Calculated properties

rutile zinc(II) fluoride was studied in HSE06 hybrid DFT, where its electronic dielectric constant equals 2.30, its RI equals 1.52, its optical birefringence equals 0.031, its R (below Eg) equals 0.042 and its high-frequency polarizability α∞ equals 2.50 Å³ per formula unit. Experimentally, it has a refractive index of 1.497 (rutile, single crystal).
Within r2SCAN meta-GGA, SrZn2Ti2O7 (Imm2) is found to have an electronic dielectric constant of 4.49, a lattice contribution to the permittivity ε_latt of 14.1, a RI of 2.12, an optical birefringence of 0.209, a R (below Eg) of 0.129 and a high-frequency polarizability α∞ of 18.7 Å³ per formula unit.
Cu2GaAlSe2S2 (C2) was studied in HSE06 hybrid DFT, where its electronic dielectric constant equals 6.46, its RI equals 2.54, its optical birefringence equals 0.012, its R (below Eg) equals 0.190 and its high-frequency polarizability α∞ equals 24.7 Å³ per formula unit.
Ba2CuUO6 (I4/mmm) was studied in r2SCAN and HSE06 (remark: has imaginary modes), where its electronic dielectric constant equals 4.41, its RI equals 2.10, its optical birefringence equals 0.093, its R (below Eg) equals 0.126, its high-frequency polarizability α∞ equals 18.9 Å³ per formula unit and its largest ωLO among the polar modes equals 702 cm-1.